DFT results

crystal	symmetry	system	theory	lowest optical-branch frequency at the BZ center (negative for an imaginary mode) [cm⁻¹]
CsVTe3	C2221	-	DFT-r2SCAN	32.12
rhombohedral ordered Ge<sub>0.625</sub>Si<sub>0.375</sub>	R3m	+2.4% [11-20] uniaxial strain	Tersoff (force field)	77.32